Calculated properties

Q: What does r²SCAN+rVV10 give for a short-circuited SrRuO₃/BaTiO₃/SrRuO₃ (001) capacitor with a tetragonal P4mm film and SrO-terminated electrodes (17 cation planes thick, ending in TiO2, cubic perovskite SrRuO3 strained to fit the film, abrupt single-domain model, with Al in place of all the outermost cations at its top interface, polarized toward the top interface, reached by spontaneous reversal from the opposite polarity) (remark: not checked against measurements; sensitive to spin)?
A: The electric field across the film thickness (negative when opposing the polarisation) is 0.0 MV/cm.

Q: What does r²SCAN give for PtZrGe in Pnma, no. 62 (r²SCAN geometry, b < a < c setting) (remark: its Fermi surface is small, so slight doping could change this greatly)?
A: The a-axis ρ₀λ figure of merit in the constant-mean-free-path approximation is 226 ×10⁻¹⁶ Ω m², the ρλ along the b axis at constant λ is 130 ×10⁻¹⁶ Ω m², the ρλ along the c axis at constant λ is 201 ×10⁻¹⁶ Ω m² and the ρ_0λ from the directionally averaged conductivity in the constant-mean-free-path approximation is 175 ×10⁻¹⁶ Ω m².

Q: What does ωB97X-D3(BJ) give for gaseous ZnH(SH) (name: hydrido(sulfanyl)zinc)?
A: The ZPVE is 0.412 eV.

Task: estimate the PBE0-D3(BJ) result for gaseous Hf(NMe2)3(NEt2).
Answer: Hf-L bond length (L bound through N) 2.036 Å, intrinsic atomic orbital charge on the central Hf 1.35 e and atoms-in-molecules (AIM) charge of the central Hf atom 2.44 e

Q: What does r²SCAN+rVV10 give for a freestanding Hf₀.₅Zr₀.₅O₂ membrane with (1̄11) faces and 3 cation layers, derived from the monoclinic P21/c polymorph (alternate-plane Hf/Zr ordering, with in-plane lattice relaxation, areas of the bulk-truncated slab, bare surfaces) (remark: not checked against measurements)?
A: The ⟨d_M–O⟩ for surface μ_2-O is 1.97 Å, the average Bader charge of 2-fold coordinated surface O is -1.20 e, the ⟨d_M–O⟩ for surface μ_3-O is 2.12 Å, the average Bader charge of 3-fold coordinated surface O is -1.33 e, the ⟨d_M–O⟩ for surface μ_4-O is 2.18 Å and the average Bader charge of 4-fold coordinated surface O is -1.36 e.

Q: What does LDA give for wurtzite AlN doped with 29.2% Sc on the cation sites (cell and ions relaxed to zero stress, single Al₃₄Sc₁₄N₄₈ SQS cell) (remark: the same calculation in r2SCAN+rVV10 missed its lab check)?
A: The kt² is 21.4 %.

Q: What does RPBE//r²SCAN+rVV10 give for the etch step (*Ge)2SiF2 + F2(g) → (*Ge)SiF3 + *GeF (F2 breaking the Si-Ge back bond; once the site has reacted with 1 F2; Ge in place of two of the site's Si neighbours) on (2×1)-reconstructed Si(100) carrying one F on every dimer atom (1.18 nm² slab cell) (remark: not checked against measurements)?
A: The pre-reaction adsorption energy, negative for a bound state is 0.17 eV and the reaction energy from the separated reactants to the product is -6.16 eV.

Task: estimate the r²SCAN-D4//ωB97X-D3(BJ) (ωB97X-V for some structures) result for the gas-phase reaction MoOF4 + SiF(OSiH3)3 → Mo(OSi(OSiH3)3)F5 (second reactant: a molecular model of a fluoride; surface modeled: silica) (remark: not checked against measurements).
Answer: enthalpy barrier at 298 K with respect to the free reactants on the singlet potential energy surface 100.2 kJ/mol

Task: estimate the r²SCAN+rVV10//rev-vdW-DF2 result for IrAl(110) slab with Al/Ir termination carrying adsorbed Al(N(CH₃)₂)Cl₂ (remark: the same calculation in rev-vdW-DF2 missed its lab check on binding energies).
Answer: harmonic Gibbs free energy of adsorption at 10 Pa and 200 °C -1.38 eV, harmonic Gibbs free energy of adsorption at 10 Pa and 300 °C -1.09 eV and harmonic Gibbs free energy of adsorption at 10 Pa and 400 °C -0.80 eV

Q: What does B2GP-PLYP-D3(BJ)//ωB97X-D3(BJ) give for the gas-phase dissociative electron attachment e⁻ + ZrCpCl2 → ZrCl2⁻ + Cp (remark: not checked against measurements)?
A: The thermochemical onset at 0 K is 3.47 eV.

Task: estimate the LAK + defect scattering theory result for the Nᵢ defect in tungsten disilicide (WSi₂) in I4/mmm, no. 139 (remark: not checked against measurements; only the initial slope, as a whole at.% may add far less).
Answer: orientationally averaged specific residual resistivity (dilute limit) 97.8 μΩ cm per at.%

Task: estimate the RPBE on rescaled r²SCAN geometries result for a freestanding NW (wire axis ∥ [100], D = 0.47 nm) of titanium disilicide (TiSi₂) in Fddd, no. 70 (with a the shortest axis and c the longest, 6 atoms per repeat, as Ti2Si4, in a competing spin state with moments of up to 0.68 μB that sum to 0.81 μB) (remark: partly reconstructed from the ideal cut).
Answer: energy per 6-atom cell relative to the spin state with moments of up to 1.13 μB summing to 1.59 μB 0.077 eV